DFT results

Crystal  Symmetry  System  Theory  Remark  Result  experiment
CsRbAg$_{6}$Te$_{2}$S$_{2}$  Cm, No. 8  -  PBEsol  -  reciprocal of the direction-averaged inverse hole effective mass 0.507 m₀; Hill-averaged shear modulus G$_{H}$ 7.29 GPa; aggregate Young's modulus Y (VRH) 18.29 GPa; highest Gamma-point phonon wavenumber of the calculated cell 332.3 cm^-1; enthalpy of mixing ΔH$_{mix}$ from the C2/m end members CsRbAg$_{6}$Te$_{4}$ and CsRbAg$_{6}$S$_{4}$ 5.854 meV per atom; Poisson's ratio (Hill) 0.254  -
BaZnSe$_{2}$  P4$_{2}$/m, No. 84  -  EV93  -  reciprocal of the direction-averaged inverse hole effective mass 0.750 m₀  -
Hf$_{2}$ZrSnS$_{8}$  C2/m, No. 12  -  BEEF-vdW  -  reciprocal of the direction-averaged inverse hole effective mass 0.851 m₀  -
In3Al2P4As  C2  -  mTASK  -  reciprocal of the direction-averaged inverse hole effective mass 0.293 m₀  -
Rb2CdSnTe4  I-42m  -  PBEsol  -  reciprocal of the direction-averaged inverse hole effective mass 0.701 m₀; Hill-averaged shear modulus G$_{H}$ 9.57 GPa; aggregate Young's modulus Y (VRH) 24.32 GPa; elastic stiffness constant C$_{11}$ 30.21 GPa; elastic stiffness constant C$_{12}$ 10.96 GPa  -
Rb$_{5}$AuO$_{2}$Te  P4/mmm, No. 123  -  OFR2  doubtful  reciprocal of the direction-averaged inverse hole effective mass 2.054 m₀  -
Rb$_{2}$NaMnH$_{6}$  P$\bar{3}$m1, No. 164  -  r2SCAN+SOC  doubtful  reciprocal of the direction-averaged inverse hole effective mass 7.677 m₀  -
Zn₃STeSe  Cc, no. 9  -  AM05  -  reciprocal of the direction-averaged inverse hole effective mass 0.262 m₀  -
Sn$_{2}$ZnO$_{3}$  Pmn2$_{1}$, No. 31  sheet, layer number N = 1  r2SCAN  doubtful  reciprocal of the direction-averaged inverse hole effective mass 2.153 m₀  -
Cd2Hg2Mg5ZnSe10  Pm  -  PBEsol  -  reciprocal of the direction-averaged inverse hole effective mass 0.196 m₀; median optical transition energy 4.911 eV; enthalpy of mixing ΔH$_{mix}$ from the R3m end members CdHgZn$_{3}$Se$_{5}$ and CdHgMg$_{3}$Se$_{5}$ 3.643 meV per atom  -
NbPo$_{2}$H  R3m, No. 160  -  MS-B86bl  -  reciprocal of the direction-averaged inverse hole effective mass 0.324 m₀  -
CuAg$_{3}$Zn$_{2}$Zr$_{2}$Se$_{8}$  C2, No. 5  -  PBEsol  -  reciprocal of the direction-averaged inverse hole effective mass 0.922 m₀; median optical transition energy 3.456 eV; enthalpy of mixing ΔH$_{mix}$ from the Fmm2 end members Cu$_{2}$ZnZrSe$_{4}$ and Ag$_{2}$ZnZrSe$_{4}$ -2.074 meV per atom  -
Ag$_{2}$TlAsS$_{4}$  I222, No. 23  -  PBEsol  -  reciprocal of the direction-averaged inverse hole effective mass 0.388 m₀  -
Cd$_{4}$HgS$_{4}$Se  Imm2, No. 44  -  r2SCAN  -  reciprocal of the direction-averaged inverse hole effective mass 0.319 m₀  -
strontium tellurate  P2/c, No. 13  -  TPSS  -  reciprocal of the direction-averaged inverse hole effective mass 2.595 m₀  -
gallium tantalate  C2/m, No. 12  -  PBEsol  doubtful  reciprocal of the direction-averaged inverse hole effective mass 5.371 m₀  -
SrCa7N4H4  R3m  -  r2SCAN  doubtful  reciprocal of the direction-averaged inverse hole effective mass 3.144 m₀  -
Ba2Bi3SbO8  Cm  -  r2SCAN+D3(BJ)  -  reciprocal of the direction-averaged inverse hole effective mass 1.276 m₀; enthalpy of mixing ΔH$_{mix}$ from the C2/m end members BaBi$_{2}$O$_{4}$ and BaSb$_{2}$O$_{4}$ 1.745 meV per atom  -
strontium dithionate  R3, No. 146  -  PBEsol+D3(BJ)  doubtful  reciprocal of the direction-averaged inverse hole effective mass 2.304 m₀  -
SrInBF$_{6}$  P1, No. 1  sheet, number of layers: 2  HSE06  doubtful  reciprocal of the direction-averaged inverse hole effective mass 2.319 m₀  -
Rb$_{2}$Tl$_{3}$AgO$_{2}$S  Pmm2, No. 25  -  MS0  doubtful: the gap is so narrow that the bands may be inverted  reciprocal of the direction-averaged inverse hole effective mass 0.393 m₀  -
HfSeH$_{2}$  R$\bar{3}$m, No. 166  sheet, number of layers: 3  PBEsol  -  reciprocal of the direction-averaged inverse hole effective mass 0.626 m₀  -
Cs$_{3}$AgO  P6$_{3}$/mmc, No. 194  -  vdW-DF-cx  doubtful  reciprocal of the direction-averaged inverse hole effective mass 7.833 m₀  -
HfZrSSe$_{3}$  Cm, No. 8  -  LDA  -  reciprocal of the direction-averaged inverse hole effective mass 0.248 m₀  -
InGa2AlSe6  C2/c  -  PBEsol  -  reciprocal of the direction-averaged inverse hole effective mass 0.349 m₀; Hill-averaged shear modulus G$_{H}$ 23.87 GPa; aggregate Young's modulus Y (VRH) 62.79 GPa; Poisson's ratio (Hill) 0.315; longitudinal acoustic velocity (polycrystalline average) 4.077 km/s  -
Ag$_{3}$ScAl$_{2}$O$_{6}$  C2/m, No. 12  -  BEEF-vdW  doubtful  reciprocal of the direction-averaged inverse hole effective mass 2.395 m₀  -
Y$_{3}$NbO$_{7}$  C222$_{1}$, No. 20  -  PBEsol  -  reciprocal of the direction-averaged inverse hole effective mass 1.872 m₀; Hill-averaged shear modulus G$_{H}$ 80.82 GPa; aggregate Young's modulus Y (VRH) 204.7 GPa; highest Gamma-point phonon wavenumber of the calculated cell 850.1 cm^-1; Poisson's ratio (Hill) 0.266; longitudinal acoustic velocity (polycrystalline average) 6.824 km/s  Y3NbO7 (Fm-3m): Young's modulus 236 GPa
Ag$_{2}$SiSe$_{3}$  P2$_{1}$/c, No. 14  -  N12  -  reciprocal of the direction-averaged inverse hole effective mass 1.159 m₀  -
SnGeS$_{3}$  P2$_{1}$/c, No. 14  -  LDA  -  reciprocal of the direction-averaged inverse hole effective mass 0.875 m₀  -
SnSSe  C2/m  -  r2SCAN+D3(BJ)-ATM  doubtful  reciprocal of the direction-averaged inverse hole effective mass 0.490 m₀  -
BaSrCa$_{6}$Se$_{8}$  Imm2, No. 44  -  SOGGA  -  reciprocal of the direction-averaged inverse hole effective mass 0.402 m₀; enthalpy of mixing ΔH$_{mix}$ from the Imma end members BaCa$_{3}$Se$_{4}$ and SrCa$_{3}$Se$_{4}$ 3.760 meV per atom  -
CoRh$_{3}$Te$_{4}$Br$_{4}$  R3m, No. 160  -  HISS  -  reciprocal of the direction-averaged inverse hole effective mass 0.904 m₀  -